Computed values

PtSSe, 2D slab; GGA-PBEsol (remark: doubtful); ionization energy 6.04 eV
AuCu3-type LuGa3; GGA-PBE; C44 38.12 GPa; Drude plasma energy ħω_p averaged over directions 7.250 eV; direction-averaged ρλ 9.178 10⁻¹⁶ Ω m²; VRH Poisson's ratio 0.269; polycrystalline longitudinal sound velocity 3.734 km s⁻¹; transverse wave speed cT in a polycrystalline solid 2.099 km s⁻¹
NaMnBi [P4/nmm], biaxial ε∥ = -1.5%, (110) plane; TASK; magnetization M 0.00 μB per atom
anatase TiO2 [I41/amd], biaxial ε∥ = -1.5%, (001) plane; rigid-ion Morse (force field); strain energy 5.064 meV/atom; average in-plane stress (σxx + σyy)/2 (tensile > 0) -4.747 GPa
Co2PtAl [Pmmm], (100) biaxial strain, ε∥ = +1.6%, ε⊥ = 0; GGA-PBE; average DOS within approximately ±0.2 eV of the Fermi level 1.238 states/eV per atom; average vF 2.212 10⁵ m/s; degree of spin polarisation around EF -68.25 %; maximum local spin moment 1.263 μ_B
ordered Sn0.5Ge0.5S [R-3m]; MACE-MPA-0 (machine-learned potential); cell volume per atom 22.6 Å3/atom
LaCuAl3 [I4mm]; GGA-PBE; cell volume per atom 19.8 Å3/atom
HfZrSn2S4Se4 [P3m1]; LAK; theoretical electronic band gap 0.94 eV
HfSn3Se8 [Pmmm]; GGA-PBEsol; cell volume per atom 25.2 Å3/atom
NbS2 [P63/mmc]; PBE+D3(BJ); average DOS within approximately ±0.2 eV of the Fermi level 0.854 states/eV per atom
PbSnSSe [Pm]; rev-vdW-DF2; hole effective mass (harmonic mean over directions) 0.390 m0
ordered W0.25Mo0.75S2 [Pmm2], (010) biaxial strain, ε∥ = +2.4%, ε⊥ = 0; optB88-vdW; electron effective mass m* 0.62 m0